DFT results

K₂CuBN₂ (space group I4/mmm) / r2SCAN / ΔEf -0.46 eV atom⁻¹